At the LAK on r²SCAN geometries level, an O atom (bonded to 1 In and 2 Ga; 3.50 Å from the defect) at interstitial H (charge -1; as H on metal; nearest metals Ga at 1.6 Å, Ga at 2.5 Å, In at 2.7 Å, Ga at 3.2 Å and Ga at 3.8 Å) in low-density a-InGaZnO4 (ρ = 5.24 g/cm³) (remark: such values missed their lab check; a learned potential made the glass; usually not the lowest form at this charge) shows a quadrupole coupling C_Q of ¹⁷O of 4.74 MHz.